r²SCAN gives tetragonal Ga3Rh4MgSr2 (P-4m2) a distance between the nearest rhodium and gallium atoms of 2.48 Å, a distance between the nearest magnesium and rhodium atoms of 2.56 Å and a distance between the nearest strontium and rhodium atoms of 3.26 Å.

r2SCAN+rVV10 gives orthorhombic LiCs2Cl3 (Cmcm) a distance between the nearest lithium and chlorine atoms of 2.36 Å and a distance between the nearest cesium and chlorine atoms of 3.45 Å.

r²SCAN gives Li3InU3Se8 (R-3m) a distance between the nearest indium and selenium atoms of 2.81 Å, a distance between the nearest lithium and selenium atoms of 2.85 Å and a distance between the nearest uranium and selenium atoms of 2.90 Å.

r²SCAN gives cubic Fe4YAs12 (Im-3) a distance between the nearest iron and arsenic atoms of 2.34 Å and a distance between the nearest yttrium and arsenic atoms of 3.11 Å.

r²SCAN gives tetragonal AgSr8 (I4/mmm) a distance between the nearest strontium and silver atoms of 3.67 Å and a Sr–Sr nearest-neighbor distance of 3.97 Å.

r²SCAN gives tetragonal PaCeN2Se (I4mm) a distance between the nearest protactinium and nitrogen atoms of 2.20 Å, a distance between the nearest cerium and nitrogen atoms of 2.37 Å and a distance between the nearest cerium and selenium atoms of 3.35 Å.

r²SCAN predicts that orthorhombic PdTa5 (Cmmm) has a Ta–Ta nearest-neighbor distance of 2.77 Å and a distance between the nearest tantalum and palladium atoms of 2.81 Å.

r2SCAN+U+rVV10 gives KSrFe2I8 (P1) a distance between the nearest iron and iodine atoms of 2.62 Å, a distance between the nearest strontium and iodine atoms of 3.25 Å and a distance between the nearest potassium and iodine atoms of 3.51 Å.

r2SCAN+rVV10 predicts that orthorhombic TlNaCs2As2 (Ibam) has a distance between the nearest thallium and arsenic atoms of 2.80 Å, a distance between the nearest sodium and arsenic atoms of 3.03 Å and a distance between the nearest cesium and arsenic atoms of 3.64 Å.

r²SCAN gives rhombohedral Ag3Y3SbS8 (R-3m) a distance between the nearest antimony and sulfur atoms of 2.64 Å, a distance between the nearest yttrium and sulfur atoms of 2.73 Å and a distance between the nearest silver and sulfur atoms of 2.79 Å.

r2SCAN+rVV10 gives monoclinic ScCuKSe3 (P21/m) a distance between the nearest copper and selenium atoms of 2.39 Å, a distance between the nearest scandium and selenium atoms of 2.68 Å and a distance between the nearest potassium and selenium atoms of 3.25 Å.

r²SCAN predicts that hexagonal Gd3LiSiS7 (P63) has a distance between the nearest silicon and sulfur atoms of 2.10 Å, a distance between the nearest lithium and sulfur atoms of 2.55 Å and a distance between the nearest gadolinium and sulfur atoms of 2.77 Å.

r²SCAN predicts that KCuRhF6 (Imma) has a distance between the nearest copper and fluorine atoms of 1.85 Å, a distance between the nearest rhodium and fluorine atoms of 1.98 Å and a distance between the nearest potassium and fluorine atoms of 2.80 Å.

r2SCAN+rVV10 predicts that monoclinic SbTe3 (C2/m) has a distance between the nearest antimony and tellurium atoms of 3.10 Å and a Te–Te nearest-neighbor distance of 3.19 Å.

r²SCAN predicts that Sc5Co2Al4 (Pbam) has a distance between the nearest scandium and cobalt atoms of 2.54 Å, a distance between the nearest cobalt and aluminum atoms of 2.61 Å and a distance between the nearest scandium and aluminum atoms of 2.90 Å.

r2SCAN+rVV10 gives monoclinic PdCd2Br8 (C2/m) a distance between the nearest palladium and bromine atoms of 2.49 Å and a distance between the nearest cadmium and bromine atoms of 2.56 Å.

r2SCAN+rVV10 gives C4H5IN4O2 (P-1) a distance between the nearest carbon and hydrogen atoms of 1.09 Å, a distance between the nearest oxygen and nitrogen atoms of 1.23 Å, a N–N nearest-neighbor distance of 1.30 Å, a distance between the nearest carbon and nitrogen atoms of 1.35 Å and a distance between the nearest carbon and iodine atoms of 2.06 Å.

r²SCAN predicts that Pt3Zn2Ga (Cmmm) has a distance between the nearest platinum and gallium atoms of 2.65 Å and a distance between the nearest platinum and zinc atoms of 2.66 Å.

r²SCAN predicts that Ho2Au2In (P4/mbm) has an Au–Au nearest-neighbor distance of 2.88 Å, a distance between the nearest holmium and gold atoms of 2.91 Å and a distance between the nearest gold and indium atoms of 3.10 Å.

r2SCAN+rVV10 predicts that PdS6I2 (P-1) has a S–S nearest-neighbor distance of 2.05 Å, a distance between the nearest palladium and sulfur atoms of 2.30 Å and a distance between the nearest palladium and iodine atoms of 2.64 Å.

r²SCAN predicts that orthorhombic MgP2 (Pna21) has a P–P nearest-neighbor distance of 2.17 Å and a distance between the nearest magnesium and phosphorus atoms of 2.55 Å.

r²SCAN predicts that rhombohedral ZnAgCu2Sc4 (R-3m) has a distance between the nearest scandium and copper atoms of 2.80 Å, a distance between the nearest scandium and zinc atoms of 2.83 Å and a distance between the nearest scandium and silver atoms of 2.88 Å.

r2SCAN+U predicts that trigonal TiCr5La5BaO18 (P3) has a distance between the nearest titanium and oxygen atoms of 1.92 Å, a distance between the nearest chromium and oxygen atoms of 1.97 Å, a distance between the nearest lanthanum and oxygen atoms of 2.43 Å and a distance between the nearest barium and oxygen atoms of 2.65 Å.

r²SCAN gives monoclinic VMg2N3 (C2/c) a distance between the nearest vanadium and nitrogen atoms of 1.78 Å and a distance between the nearest magnesium and nitrogen atoms of 2.09 Å.